With PBEsol on HSE06 geometries, we obtain for the Al–W complex (Al(Hf)–W(Hf)) in monoclinic HfO2 (space group P21/c) (charge -2, spin 3/2, about C1 symmetry, nucleus: Hf with 7 O at 2.02 to 2.27 Å, 3.36 Å from the atom with the most spin) (remark: hardly checked against measurements for such a metal; the isotropic part lacks core polarization) a ¹⁷⁷Hf isotropic hyperfine parameter a_iso of 9.05 MHz and a ¹⁷⁷Hf dipolar HFC A_dip (A∥ = A_iso + 2A_dip) of -0.31 MHz.